Computed values

When Si$_2$H$_2$Cl$_4$ (No. 14) (at 2 GPa) is calculated with HSE, the calculated bandgap is 5.62 eV. When CuGeF4 (C2/c) (at 3 GPa) is calculated with HISS, the maximum atom-resolved spin moment is 0.848 μ_B. We ran HSE on Mg$_2$HfGeO$_6$ (No. 146) (ordered, space group R3, 54% unlike pairs) and found that its average volume per atom is 10.4 Å³ per atom. When HfZrV4 (Cm) is calculated with PET-OMAD-S (machine-learned potential), the heat of formation is 0.04 eV atom⁻¹.